{"formula": "amorphous Al₂O₃ film with Mo(110) top and bottom electrodes and 6.2 × 10¹⁴ cm⁻² of extra oxygen", "case": "Mo atom (bonded to 2 O at 2.15 to 2.25 Å and 7 Mo at 2.54 to 3.12 Å; 3.0 Å from the defect's centre; in the electrode's outer plane) at La on Mo's site (0.6 Å outside the electrode's outer plane) in a stack", "xc": "r2SCAN meta-GGA", "remark": "one small model of the interface; the stack has a lower, rebuilt form", "Bader charge of Mo (ground state) [e]": 0.27}
{"formula": "Ga-Zn-O in the amorphous phase (Ga:Zn at. ratio 2:1)", "case": "H atom (of a hydroxyl; nearest O at 0.979 and 2.10 Å; its O has Ga at 1.87 Å (which has 4 O), Zn at 2.06 Å (4 O), Ga at 2.32 Å (6 O)) at an O vacancy holding two H (charge +2; as one H on metal and a hydroxyl; the missing O was bonded to 2 Ga and 1 Zn; nearest metals Ga at 1.7 Å, Zn at 2.0 Å, Ga at 2.5 Å, Zn at 2.9 Å and Ga at 3.1 Å)", "xc": "LAK on r²SCAN geometries", "remark": "such values missed their lab check, which had only other elements; a learned potential made the glass; includes a lasting rearrangement of the glass", "quadrupole coupling C_Q of ²H [MHz]": 0.254, "field-gradient asymmetry η": 0.02}
{"formula": "one Cl atom replacing one O atom in a-InGaZnO₄ at a reduced density of 5.24 g/cm³", "case": "Fermi level at the conduction band minimum, against ½Cl2 and ½O2", "xc": "r2SCAN meta-GGA", "remark": "a learned potential made the glass; not checked against measurements", "standard deviation over sites of the formation energy (charge +1) [eV]": 0.28}
{"formula": "HfZrO₄", "sg": "#7", "case": "Sr_Hf–V_O pair, polar orthorhombic phase, Hf and Zr in alternate (001) planes, charge +1, spin 1/2, on the O site with 2 Hf and 1 Zr at a mean 2.11 Å, about C1 symmetry, nucleus: Sr with 7 O at 2.30 to 2.72 Å, part of the defect, 2.65 Å from the atom with the most spin", "xc": "DD-PBE0 on HSE06 geometries", "remark": "this charge is never the stable one; the isotropic part lacks core polarization", "isotropic ⁸⁷Sr hyperfine coupling a [MHz]": -1.99, "axial ⁸⁷Sr hyperfine coupling b (A∥ = a + 2b) [MHz]": -1.68}
{"formula": "O_i near the Al₂O₃/GaN(0001) interface", "case": "2.2 Å into the GaN from interface 1, the Ga face, (0001), of GaN against Al2O3, bonded to 4 Ga at charge +2, bonded to 3 Ga at charge -2", "xc": "TASK", "remark": "one site in one model; includes a wider rearrangement of the stack; the defect moves or rebonds away from this site; its depth differs with its charge; the same calculation in HSE06 missed its lab check", "effective correlation energy U (charge +1) [eV]": 1.00, "effective correlation energy U (charge 0) [eV]": 1.14}
{"formula": "C diffusion into the Al-terminated NiAl(100) surface", "case": "1.5 C atoms/nm², from its most stable site up to 2.15 Å deep to that 2.15 to 4.3 Å deep", "xc": "r²SCAN+rVV10 on rescaled rev-vdW-DF2 geometries", "remark": "not checked against measurements; a host atom moved far off its site; metastable, as a structure with a displaced host atom lies lower; not the effective barrier, as the route passes a lower minimum that would trap the atom", "energy of the saddle point relative to the starting site (without zero-point energy) [eV]": 0.73}
{"formula": "baddeleyite (ZrO₂)", "case": "point defect Au_Zr, net spin 1 μB at charge -2 and 0 μB at charge -3, in a metastable form at charge -2", "xc": "DD-r²SCAN", "remark": "it has rearranged away from the named sites; such values missed their lab check", "vertical emission energy if radiative (electron capture at charge -2) [eV]": 0.93, "vertical photoionization energy (electron release from charge -3) [eV]": 4.37}
{"formula": "bulk MnCl2", "sg": "R-3m", "case": "etch reaction MnCl2(s) + CH3COOH(g) → MnCl(CH3COO)(g) + HCl(g)", "xc": "ωB97M-V//r²SCAN+rVV10", "remark": "only r2SCAN+rVV10 has a lab check's verdict", "overall reaction energy per atom removed [eV]": 2.59}
{"formula": "dissociation of SiH₂I* into SiH₂* and I* on the Si-terminated HfSi(210) surface (lattice parameters b < c < a)", "xc": "harmonic transition-state theory on optB88-vdW//rev-vdW-DF2", "remark": "the same calculation in rev-vdW-DF2 missed its lab check on barriers", "log10 of the forward rate constant in s⁻¹ (200 °C)": 12.5, "log10 of the forward rate constant in s⁻¹ (300 °C)": 12.5, "log10 of the forward rate constant in s⁻¹ (400 °C)": 12.5, "log10 of the backward rate constant in s⁻¹ (300 °C, per site at unit coverages)": 10.4}
{"formula": "NH₄⁺-assisted cleavage by F⁻ of the Si–Ge bond in a Si(OH)₃-GeH₃ cluster representing SiGe in water", "case": "3 further explicit waters, etchant at 1 mol/L, its parts already together, associative path", "xc": "ωB97M-V/SMD//B3LYP-D4", "remark": "this method missed its lab check", "electronic energy of the reactant complex relative to the separated reactants [kJ/mol]": -57.8, "electronic energy of the first transition state relative to the separated reactants (Si-F forms) [kJ/mol]": -32.7, "electronic energy of the first intermediate relative to the separated reactants (adduct) [kJ/mol]": -51.9, "electronic energy of the second transition state relative to the separated reactants (Si-Ge breaks) [kJ/mol]": -36.0, "electronic energy of the second intermediate relative to the separated reactants (with the bond broken and a new group on the center) [kJ/mol]": -58.3, "electronic energy of the third transition state relative to the separated reactants (H transfer) [kJ/mol]": -36.6}
{"formula": "step in which adsorbed Al(CH₃)₃ and adsorbed RuCl₂(CO)₃ react to give adsorbed Al(CH₃)₃Cl and adsorbed RuCl(CO)₃ on Al/Ru-terminated RuAl(110)", "xc": "rev-vdW-DF2", "remark": "this method puts whole depositions too far uphill", "reaction energy (each species adsorbed separately) [eV]": 0.16}
{"formula": "electron-impact dissociative ionization of gaseous GeH₃(hmds) to neutral GeH₃ and a rearranged hmds⁺ cation, with 2 electrons leaving", "case": "hmds: bis(trimethylsilyl)amido", "xc": "B2GP-PLYP-D3(BJ)//ωB97X-D3(BJ)", "remark": "not checked against measurements", "thermochemical threshold energy at 0 K [eV]": 9.46}
{"formula": "In-Ga-O in the amorphous phase (In:Ga at. ratio 1:2)", "case": "In atom (bonded to 5 O at 2.06 to 2.34 Å), defect-free, quenched sample 5", "xc": "HSE06 on r²SCAN geometries", "remark": "such values missed their lab check, which had only other elements; a learned potential made the glass", "quadrupole coupling C_Q of ¹¹⁵In [MHz]": -166}
{"formula": "the reaction CH3CH2OH* → CH3CH2O* + H* on Rh(111) precovered with 1.9 acac per nm²", "case": "1.57 nm² cell, acac: acetylacetonate", "xc": "rev-vdW-DF2", "remark": "the barrier may be too high, as the path starts above the reactants' lowest state", "O-H distance in the transition state (breaking bond) [Å]": 1.53, "magnitude of the transition state's imaginary frequency (rigid slab) [cm-1]": 537, "net Bader charge on the adsorbate in the transition state [e]": -0.27, "zero-point correction to the forward barrier [eV]": -0.27}
{"formula": "amorphous In-Ga-Zn oxide (In:Ga:Zn = 3:2:1)", "case": "O atom (bonded to 2 In and 1 Ga at 1.89 to 2.16 Å), defect-free, quenched sample 8", "xc": "r2SCAN meta-GGA", "remark": "such values missed their lab check; a learned potential made the glass", "quadrupole coupling C_Q of ¹⁷O [MHz]": 3.83, "field-gradient asymmetry η": 0.27}
{"formula": "substitutional carbon (C_O) with additional hydrogen near the a-HfO₂/a-InGaZn₄O₇ heterointerface", "case": "0.2 Å into the amorphous HfO2 from interface 1", "xc": "r2SCAN meta-GGA", "remark": "one site in one model; one charge is only metastable; the glass itself may hold the carrier; the passivant doesn't stay bonded at the defect; includes a wider rearrangement of the stack; the same calculation in HSE06 missed its lab check", "transition level above valence band of amorphous InGaZn4O7 (+5/+1) [eV]": 1.98, "transition level above valence band of amorphous InGaZn4O7 (+4/+3) [eV]": 1.40, "transition level above valence band of amorphous InGaZn4O7 (+3/+2) [eV]": 2.05, "transition level above valence band of amorphous InGaZn4O7 (+2/+1) [eV]": 1.55}
{"formula": "α-quartz SiO₂", "sg": "#154", "case": "Al_Si–Naᵢ pair, in its lowest form at each charge", "xc": "DD-r²SCAN", "remark": "not checked against measurements", "lowest principal value of the elastic dipole (positive if it expands the crystal) (charge 0) [eV]": 2.7, "middle principal value of the elastic dipole (positive if it expands the crystal) (charge 0) [eV]": 4.5, "highest principal value of the elastic dipole (positive if it expands the crystal) (charge 0) [eV]": 9.5}
{"formula": "cubic Y2O3", "sg": "Ia-3", "case": "Cu on Y's site, charge -1, spin 1/2, on the Y site with 6 O at a mean 2.28 Å, about C1 symmetry, nucleus: Y with 6 O at 2.24 to 2.37 Å, 3.33 Å from the atom with the most spin", "xc": "PBEsol on HSE06 geometries", "remark": "hardly checked against measurements for such a metal; the isotropic part lacks core polarization", "isotropic ⁸⁹Y hyperfine coupling a [MHz]": 1.53, "axial ⁸⁹Y hyperfine coupling b (A∥ = a + 2b) [MHz]": -0.30}
{"formula": "near-interface O vacancy in a-SiO₂/β-Ga₂O₃(010)", "case": "4.3 Å into the amorphous SiO2 from interface 1, at a site bonded to 2 Si", "xc": "HSE06 hybrid DFT", "remark": "one site in one model; a nearby site is lower; a lower state of another sort isn't counted; not converged with the cell's size; this method missed its lab check", "transition level above valence band of β-Ga2O3 (+2/0) [eV]": 2.28, "transition level below conduction band of β-Ga2O3 (+2/0) [eV]": 1.91, "transition level above valence band of amorphous SiO2 (+2/0) [eV]": 2.63, "transition level below conduction band of amorphous SiO2 (+2/0) [eV]": 4.84}
{"formula": "In-Ga-O in the amorphous phase (In:Ga at. ratio 3:1)", "case": "In atom (bonded to 6 O; 3.28 Å from the defect) at interstitial H (charge -1; as H on metal; nearest metals Ga at 1.7 Å, In at 2.3 Å, Ga at 2.9 Å, Ga at 3.2 Å and In at 3.3 Å)", "xc": "r2SCAN meta-GGA", "remark": "such values missed their lab check, which had only other elements; a learned potential made the glass; usually not the lowest form at this charge", "quadrupole coupling C_Q of ¹¹⁵In [MHz]": 189, "field-gradient asymmetry η": 0.46}
{"formula": "initially clean ZrN(100) after adsorption of 9.5 O atoms per nm²", "case": "reaction 1/2 O2(g) → O(surface), 0.84 nm² cell", "xc": "r²SCAN+rVV10", "remark": "not checked against measurements; a rebuilt layer, which a real surface needn't reach; the slab may be too thin", "mean reaction energy (from zero up to this coverage) [eV]": -4.22, "mean reaction energy (from 7.2 per nm² up to this coverage) [eV]": -3.78}
{"formula": "parallel-aligned 2L GaS under interlayer sliding from AbbA-BccB to AbbA-CaaC stacking", "case": "under a vertical pressure of 4 GPa, sites lettered from the bottom, anions in capitals", "xc": "r²SCAN+rVV10", "remark": "this method missed its lab check", "width of a shear domain wall (Frenkel-Kontorova model) [nm]": 2.56}
{"formula": "wurtzite AlN", "case": "Ca_Al–Ca_Al pair, charge 0, spin 1, about C1 symmetry, nucleus: Al with 4 N at 1.85 to 1.90 Å, 3.45 Å from the atom with the most spin", "xc": "HSE06 hybrid DFT", "remark": "the isotropic part lacks core polarization", "principal ²⁷Al hyperfine value (smallest in size) [MHz]": -14.4, "principal ²⁷Al hyperfine value (middle in size) [MHz]": -15.3, "principal ²⁷Al hyperfine value (largest in size) [MHz]": -15.7}
{"formula": "Si₃Ge (P-4m2) with a substitutional Te concentration of 3.8×10²⁰/cm³ (1.04% of Si lattice sites)", "case": "ordered alloy, periodic array of neutral dopants, site beside 2 Si and 2 Ge, at the undoped r2SCAN lattice, site symmetry mm2, no spin-orbit coupling", "xc": "r2SCAN meta-GGA", "remark": "the same calculation in HSE06 missed its lab check; another form is close in energy, and other methods may prefer it; the sampled k-points may miss some valleys", "optical effective mass (undoped host with as many electrons in jellium) [m_e]": 0.443, "unscreened plasma energy (undoped host with as many electrons in jellium) [eV]": 1.53}